DFT results

formula; symmetry; method; remark; result
ZnSnSe₂; P6₃mc; r2SCAN; -; hole mass (harmonic mean over directions) 0.399 m_e
NaH₂I; P2₁/m; rVV10; doubtful; hole mass (harmonic mean over directions) 1.222 m_e
Al₂InSc₂N₅; R3m; r2SCAN; -; hole mass (harmonic mean over directions) 0.649 m_e
BaCaScTaO6; F-43m; r2SCAN; doubtful; hole mass (harmonic mean over directions) 1.318 m_e
CuC2NH2I; P-1; BEEF-vdW; doubtful; hole mass (harmonic mean over directions) 1.224 m_e
Ga₂CaS₂Te₂; C2; r2SCAN+D3(BJ)-ATM; -; hole mass (harmonic mean over directions) 0.505 m_e
B₂NP; P3m1; GFN1-xTB (tight binding); -; "hole mass (harmonic mean over directions) 0.366 m_e; shear modulus (Hill average) 174.3 GPa; Young's modulus (Hill average) 412.7 GPa; elastic constant C11 435.2 GPa; elastic constant C12 85.16 GPa"
BaCa3CdTe5; Cm; PBEsol; -; hole mass (harmonic mean over directions) 0.344 m_e
Cd3Mg3S4Te2; P3m1; r2SCAN; -; hole mass (harmonic mean over directions) 0.514 m_e
Zn₃PbS₄; I4̄2m; LDA; -; hole mass (harmonic mean over directions) 0.956 m_e
In2AlGaTe4; C2; AM05; -; hole mass (harmonic mean over directions) 0.335 m_e
VAlO₄; F4̄3m; PBEsol; doubtful; hole mass (harmonic mean over directions) 1.808 m_e
CdSnZn2Te4; I-4; r2SCAN; -; hole mass (harmonic mean over directions) 0.491 m_e
GaPO₂S₂; P1; MS2; -; hole mass (harmonic mean over directions) 1.327 m_e
Ba2GaVO6; Fm-3m; mBJ; doubtful; hole mass (harmonic mean over directions) 1.523 m_e
Sr3Bi2Se4Te2; R-3m; mTASK; -; hole mass (harmonic mean over directions) 0.673 m_e